DFT results

crystal; space group; system; theory; remark; Hall carrier density at 295 K from the absolute value of the average Hall coefficient [×10²² cm⁻³]; μ_Hall/ℓ (T = 295 K, MFP ℓ in nm) [cm² V⁻¹ s⁻¹]
CaP2Ru2; I4/mmm; r2SCAN-optimized geometry; LAK + Boltzmann transport with a constant mean free path; the same calculation in r2SCAN missed its lab check; 16.1; 0.207